Compound, Symmetry, System, Method, Remark, Result, experimental value
LaYAl₂O₆, "I-42m, #121", -3% uniaxial deformation along [001], PBEsol, doubtful, hole eff. mass (directional harmonic avg.) 2.090 m_0, -
Fe, "Fm-3m, #225", -, SevenNet-0 (machine-learned potential), -, longitudinal wave velocity of the polycrystalline aggregate 3.527 km s⁻¹; transverse elastic wave velocity in the polycrystal 2.491 km s⁻¹; Debye temperature from elastic constants 365.4 K, "Fe (Im-3m): longitudinal speed of sound = 6 km/s, transverse speed of sound = 3230 m/s (from measured elastic properties); Fe (α, bcc, Im-3m): Debye temperature = 467 K"
InSbSe2Te, R3m, on the lattice of BiSbSe2Te, PET-OMAD-S+D3(BJ) (machine-learned potential), without LO-TO splitting, maximum zone-center phonon frequency (no LO-TO splitting) 186 cm-1, -
Li, "Fm-3m, #225", -, PET-OMAD-S (machine-learned potential), -, K_0 13 GPa, Li (Im-3m): bulk modulus = 11.5 GPa (compressibility)
AuPdSn2, P-31m, at 2 GPa, WC, doubtful, "near-Fermi-level density of states (DOS, window half-width ≈ 0.4 eV) 0.353 states/eV per atom", -
LaSb₂CoO₆, "R3, #146", under an applied pressure of 7.5 GPa, PBEsol, -, average volume per atom 13 Å³/atom, -
Al2PAs, P3m1, -, PBEsol, -, lowest zone-center optical phonon frequency (negative if imaginary) 82.51 cm-1, -
SnSSe, P63mc, on the lattice of WSSe, PBE+D3(BJ), -, mean nearest-neighbour distance 2.638 Å; average distance from the Sn site to its 6 nearest neighbors 2.685 Å, -
GaAl₂AsSb₂, "Imm2, #44", -, PBEsol, doubtful, effective mass of electrons 0.15 m_0, -
Zr3Cu4Ge2, P-62m, +2% uniaxial strain along [1-100], PBEsol, -, average volume per atom 16 Å³/atom, -
In2GaAs3, Imm2, +6.75% shear strain between [001] and [100], HSEsol, doubtful: the gap is so narrow that the bands may be crossed or inverted, computed band gap 0.0 eV, -
LaIn₃, "Pm-3m, #221", -, PW91, -, "near-Fermi-level density of states (DOS, window half-width ≈ 0.2 eV) 0.526 states/eV per atom; Fermi velocity averaged over the Fermi surface 5.930 10⁵ m/s; polycrystalline shear modulus in the Voigt-Reuss-Hill approximation 27.25 GPa; Hill-averaged Young's modulus 69.27 GPa; elastic tensor component C11 83.16 GPa; elastic tensor component C12 34.07 GPa", -
MnFeCo2, P2/m, -, MEAM (force field), -, average volume per atom 11 Å³/atom, -
ScSi2NbO8, I-4m2, -, MACE-MPA-0+D3(BJ) (machine-learned potential), -, elastic tensor component C44 83.44 GPa; VRH Poisson's ratio 0.311; longitudinal wave velocity of the polycrystalline aggregate 8.902 km s⁻¹; transverse elastic wave velocity in the polycrystal 4.662 km s⁻¹; Debye temperature from elastic constants 705.4 K, -
Ta₂RhCoAl₄, "R-3m, #166", under an applied pressure of 12 GPa, PBE, -, net spin moment 0.5 Bohr magnetons per atom, -
Hf₂SnTiO₈, "I-42m, #121", -, MACE-MPA-0+D3(BJ) (machine-learned potential), -, lowest zone-center optical phonon frequency (negative if imaginary) 75.04 cm-1, -
TaWCrC, "P-3m1, #164", -1.2% uniaxial deformation along [0001], optB88-vdW, -, "near-Fermi-level density of states (DOS, window half-width ≈ 0.2 eV) 0.816 states/eV per atom; E_strain 2.106 meV per atom; uniaxial normal stress (compression negative) -4.096 GPa", -
HfSnCl6, P312, at 3 GPa, PBE+D3(BJ), -, lattice parameter a 6.541 Å; c-axis lattice parameter 5.487 Å; mass density 4.165 g/cc; mean nearest-neighbour distance 2.484 Å; average distance from the Sn site to its 6 nearest neighbors 2.757 Å, -
GaIn₂BN₄, "Pm, #6", -, PBE, -, average volume per atom 12 Å³/atom, -
RbAgF₃, "Pm-3m, #221", initialized in Pm-3m symmetry, LDA, -, "near-Fermi-level density of states (DOS, window half-width ≈ 0.4 eV) 0.254 states/eV per atom; polycrystalline shear modulus in the Voigt-Reuss-Hill approximation 21.98 GPa; Hill-averaged Young's modulus 60.52 GPa; elastic tensor component C11 131.6 GPa; elastic tensor component C12 57.06 GPa; elastic tensor component C44 15.20 GPa", -
Ni3Pb2S2, R-3m, -, SevenNet-l3i5 (machine-learned potential), -, formation energy from the elements -0.3 eV per atom, -
Li₆CSe, "R-3m, #166", -, AM05, -, lowest zone-center optical phonon frequency (negative if imaginary) 64.64 cm-1, -
BN, Fmm2, +1% uniaxial strain along [010], vdW-DF-cx, -, lowest zone-center optical phonon frequency (negative if imaginary) 707.8 cm-1, -
MoFeB₂, "Pmc2₁, #26", under biaxial strain of -2% in the (100) plane, PBEsol, -, average volume per atom 9 Å³/atom, -
Hg₂STe, "P3m1, #156", under biaxial strain of -0.5% in the (0001) plane, PET-OMat-S (machine-learned potential), -, E_strain 0.284 meV per atom; average in-plane stress (tensile positive) -0.307 GPa, -
rock salt GaN, -, +0.8% uniaxial deformation along [111], HSE06@PBE, -, computed band gap 1.4 eV, "unstrained GaN (hexagonal): band gap = 3.4 eV (298 K, direct, approximate)"
MgCdS₂, "R3m, #160", under biaxial strain of +2% in the (0001) plane, HSE06@PBE, -, computed smallest direct gap 2.846 eV, -
Sb₂Se₂Te, "R-3m, #166", under biaxial strain of +2% in the (0001) plane, PBE+D3, -, E_strain 5.588 meV per atom; average in-plane stress (tensile positive) 1.519 GPa, -
SnSiGe₂, "P-4m2, #115", -, PBE, -, K_0 56 GPa, -
Bi₂VAsO₈, "I-4, #82", -, PBEsol, -, formation energy from the elements -1.7 eV per atom, -
Cd₅S₂Se₂Te, "I-4m2, #119", -4.5% uniaxial deformation along [001], PBEsol+D3, -, hole eff. mass (directional harmonic avg.) 0.213 m_0; E_strain 2.220 meV per atom; uniaxial normal stress (compression negative) -0.514 GPa, -
BaSrHf2O6, Pmm2, -, MACE-MPA-0 (machine-learned potential), without LO-TO splitting, maximum zone-center phonon frequency (no LO-TO splitting) 768 cm-1, -